DFT results

Hf-Pt-Ag compound HfPt6Ag in P4/mmm, #123, neutral vacant Hf site (Va_Hf), 32-atom supercell by AM05 => density of states within about 0.4 eV of the Fermi level 0.876 states/eV per atom
barium indium telluride (BaIn2Te4) in I422, #97, (100) facet, 16.9 Å thick layer by DFT-r2SCAN => surface energy 0.2 J/m2